Compound; System; Functional; Remark; log10(net TOF / s⁻¹) at 150 °C, without competing reactions; log10(net TOF / s⁻¹) at 250 °C, without competing reactions; log10(net TOF / s⁻¹) at 350 °C, without competing reactions
Cu (111), bare; "reaction RuO4 → RuO4* (between the inhibitors) at a full inhibitor layer of butyltrihydroxysilane (bound by Si(nBu)(OH)3 → SiC4H11O3* + ½ H2; 5.4 per nm²), less one molecule per cell,, 10 Pa gas pressure, 1.48 nm² cell"; transition-state theory on rev-vdW-DF2//r²SCAN+rVV10; "not checked against measurements; from a constrained structure, not a true saddle; the inhibitors move aside, over an unknown barrier; the reference layer relaxed to a lower form; the top may be a constrained point on the way into the layer; with estimated vibrations"; -1.2; -2.6; -4.1